Computed values

Q: What does rev-vdW-DF2 give for InAl3P3Sb in Pmm2 (remark: without LO-TO splitting)?
A: The highest zone-center phonon is 415 cm-1.

Q: What does DFT-r2SCAN give for LuTa3O9 in #62 (remark: without LO-TO splitting)?
A: The highest zone-center phonon is 909 cm-1.

Q: What does PET-OMat-S (machine-learned potential) give for CaYLi2Pb2 in #164 (remark: without LO-TO splitting)?
A: The highest zone-center phonon is 365 cm-1.

Q: What does vdW-DF-cx give for PtN2O2 in #166 (remark: without LO-TO splitting)?
A: The highest zone-center phonon is 2290 cm-1.

Task: estimate the PET-MAD-S 1.6 (machine-learned potential) result for Cu4Sc4Se7S in Imm2 (remark: without LO-TO splitting).
Answer: highest zone-center phonon 336 cm-1

Q: What does DFT-PBEsol give for NbV4Rh in #216 (remark: without LO-TO splitting)?
A: The highest zone-center phonon is 405 cm-1.

Q: What does PET-OMat-S (machine-learned potential) give for NiAuSn8 in #21 (remark: without LO-TO splitting)?
A: The highest zone-center phonon is 166 cm-1.

Q: What does EAM (force field) give for Ti3Mo2Cu in #164 (remark: without LO-TO splitting)?
A: The highest zone-center phonon is 267 cm-1.

Task: estimate the PET-OMat-S (machine-learned potential) result for Ag2HgPbS2Te2 in #39 (remark: without LO-TO splitting).
Answer: highest zone-center phonon 248 cm-1

Q: What does PET-OMAD-S (machine-learned potential) give for Au2InBi3 in #123 (remark: without LO-TO splitting)?
A: The highest zone-center phonon is 95 cm-1.

Q: What does SevenNet-l3i5 (machine-learned potential) give for Ba3SrZn3Br14 in P31m (remark: without LO-TO splitting)?
A: The highest zone-center phonon is 185 cm-1.

Task: estimate the MACE-MPA-0 (machine-learned potential) result for Ru2Ag2Co in #160 (remark: without LO-TO splitting).
Answer: highest zone-center phonon 200 cm-1

Task: estimate the MACE-MPA-0 (machine-learned potential) result for Ti4AlC2O in #187 (remark: without LO-TO splitting).
Answer: highest zone-center phonon 540 cm-1

Task: estimate the DFT (LDA) result for PuGa2 in #191 (remark: doubtful: it relaxed to a cell whose proportions differ from the given one's by over 8%; without LO-TO splitting).
Answer: highest zone-center phonon 201 cm-1

Q: What does PET-OMat-S (machine-learned potential) give for V5NiSi2 in P-4m2 (remark: without LO-TO splitting)?
A: The highest zone-center phonon is 372 cm-1.

Task: estimate the DFT-PBEsol result for Y2ScAlO6 in R-3 (+0.8% uniaxial strain along [0001]) (remark: without LO-TO splitting).
Answer: highest zone-center phonon 709 cm-1

Task: estimate the SevenNet-l3i5 (machine-learned potential) result for V2PdSi2 in #127 (remark: without LO-TO splitting).
Answer: highest zone-center phonon 450 cm-1

Q: What does PET-OMat-S (machine-learned potential) give for HfNb2Si2C5 in #156 (remark: without LO-TO splitting)?
A: The highest zone-center phonon is 792 cm-1.

Task: estimate the DFT-PBEsol result for Zr4N2O5 in #108 (+2% (110) biaxial strain) (remark: without LO-TO splitting).
Answer: highest zone-center phonon 736 cm-1

Task: estimate the DFT-PBEsol result for NaBaZrNbO6 in #216 (remark: without LO-TO splitting).
Answer: highest zone-center phonon 857 cm-1

Task: estimate the DFT-PBEsol result for USrO4 in R-3m (remark: without LO-TO splitting).
Answer: highest zone-center phonon 683 cm-1

Task: estimate the MACE-MPA-0 (machine-learned potential) result for Zn6InO8 in #225 (remark: without LO-TO splitting).
Answer: highest zone-center phonon 482 cm-1

Q: What does PET-OMAD-S+D3(BJ) (machine-learned potential) give for Al3PAsSb in P3m1 (remark: without LO-TO splitting)?
A: The highest zone-center phonon is 445 cm-1.

Q: What does PET-OMat-S (machine-learned potential) give for Ag3Ga2InSeS5 in #1 (remark: without LO-TO splitting)?
A: The highest zone-center phonon is 341 cm-1.